First-principles data

clean Al(111), ordered monolayer of the thiol C11H25NS (R-SH → RS* + ½ H2, R = 11-aminoundecyl), 2-molecule cell, 4.15 molecules/nm² / optB88-vdW on rev-vdW-DF2 geometries (remark: not checked against measurements; noisy by about 0.05 eV) / surface work function prior to functionalisation 4.21 eV